Calculated properties

constrained RPA (on PBEsol's bands without spin) run on MoTlCl₄ (C2/m) finished: repulsion U in the frontier d bands by constrained RPA = 2.7 eV, Hund's coupling J in the frontier d bands by constrained RPA = 0.27 eV, ratio U/W of the frontier d bands by constrained RPA = 1.86, ratio of the cost of moving an electron between two ions to its orbitals' spread by hopping = 1.84
r²SCAN+rVV10 run on CuPbRb₂Br₆ (C2/c) finished: density = 4.52 g/cm³, energy above competing phases = 63 meV/atom, cohesive energy = 2.98 eV/atom
PBE run on MnLaC (P4₂/mmc) finished: largest atomic moment = 2.38 μB, magnetisation = 0.00 T, size of the spin polarisation at Fermi level = 0.0 %, lead of parallel spins over the best other order = -18 meV per magnetic atom
PBE run on AlAgTe₂ (I-42d) finished: density = 5.15 g/cm³, energy above competing phases = -52 meV/atom, cohesive energy = 3.06 eV/atom